Computed values

* AuCuIn2Sn4 [P3m1], neutral In_{Cu}, pure-element reservoirs, 32-atom supercell: r2SCAN (remark: doubtful: the cell, or its vacuum, may be too small for this result) defect formation energy 0.5 eV
* Bi2Se2Te, S_{Se} (6-fold site) in a sheet, 1/14 substitution: PBEsol (remark: doubtful) electron affinity 4.6 eV
* WMoS3Te [Pm], ultrathin sheet, layer count 1: TASK (remark: doubtful) electron affinity 3.2 eV
* In2TeSe [P-3m1], ultrathin sheet, layer count 1: GW (G0W0 from r2SCAN) calculated smallest direct gap 2.594 eV
* Sr2PtI [P21/m], neutral V_{I}, 32-atom host supercell: HSE06 density of states within about 0.4 eV of the Fermi level 0.361 states/eV per atom
* CsKO2 [C2/c], neutral V_{K}, 32-atom host supercell: DSH net spin moment of the cell 1 μB
* YNiGe2 [Cmcm], (100) facet, 8.1 Å thick layer: HSE03 (remark: doubtful: it includes the strain energy of another functional's geometry) surface energy 1.3 J/m²
* PdTe2 [P-3m1], Zr substituting for Pd, 1 in 9: r2SCAN density of states within about 0.4 eV of the Fermi level 0.440 states/eV per atom
* Ba4N2HBr [R-3m], (11-20) surface, 10.0 Å film: HISS calculated smallest direct gap 1.740 eV
* Hf2ZrC2N [P-3m1], (10-10) facet, 11.3 Å thick layer: r2SCAN work function 4.5 eV
* CrSeBr [P3m1], sheet, 1 layer: rVV10 (remark: doubtful) electron affinity 4.2 eV
* Sc4Li2Al3Ga [Amm2]: GAM (remark: doubtful: it relaxed to a cell whose proportions differ from the given one's by over 8%) density of states within about 0.4 eV of the Fermi level 0.768 states/eV per atom, energy of mixing from Sc2LiGa2 and Sc2LiAl2 in the P4/mbm structure 2.226 meV/atom
* La4Ni3PdZn2 [Cm]: MACE-MPA-0 (machine-learned potential) shear modulus (Hill average) 16.71 GPa, Young's modulus (Hill average) 46.06 GPa, highest zone-centre vibration of the computed cell 155.6 cm⁻¹, energy of mixing from La2Ni2Zn and La2Pd2Zn in the Immm structure -1.000 meV/atom, Poisson's ratio (Hill average) 0.378, longitudinal speed of sound in a polycrystal 3.369 km/s
* ilmenite-type NiTiO3, (11-20) facet, 7.5 Å thick layer: r2SCAN+rVV10 (remark: not the ground state; doubtful: it includes the strain energy of another functional's geometry) surface energy 1.8 J/m²
* WC-type ZrSe [P-6m2], (11-20) facet, 5.3 Å thick layer: HSE06 density of states within about 0.2 eV of the Fermi level 0.567 states/eV per atom
* MgLaAg2 [P63/mmc], (10-10) surface, 8.3 Å film: r2SCAN calculated band gap 0.0 eV
* Ta2Nb5, (0001) film, about 13 Å thick ({111} on the underlying cubic axes), with V for the outermost Ta: HSE06 (remark: doubtful: the result may owe much to the strain of another method's geometry) net moment 0.2 μB per atom
* WCr5 [C2/m]: AM05 density of states within about 0.2 eV of the Fermi level 0.682 states/eV per atom
* Nb2Te3Se3 [Pm]: r2SCAN+rVV10 (remark: doubtful: it includes the strain energy of another functional's geometry) energy of mixing from NbTe3 and NbSe3 in the P21/m structure 11.05 meV/atom
* Mg3Y3PdGa2 [P31m], neutral Y_{i}, pure-element reservoirs, 27-atom supercell: HSE06 (remark: doubtful: it includes the strain energy of another functional's geometry) defect formation energy 2.8 eV
* MgZr3Co2 [P4/mmm], (110) facet, 4.3 Å thick layer: HSE06 (remark: doubtful: it includes the strain energy of another functional's geometry) surface energy 1.5 J/m²
* V2Sn2S3Se5 [Cm], ultrathin sheet, layer count 1: rVV10 net moment 0.1 μB per atom
* Mn2Fe2NiPd2 [I4mm]: MACE-MPA-0 (machine-learned potential) (remark: doubtful: the cell and its end members may not have kept one structure) energy of mixing from Mn2Fe2Pd3 and Mn2Fe2Ni3 in the Imm2 structure -19.08 meV/atom
* Cu3AgTiTe4 [I222]: PET-OMat-S (machine-learned potential) transverse speed of sound in a polycrystal 1.855 km/s, elastic Debye temperature 210.0 K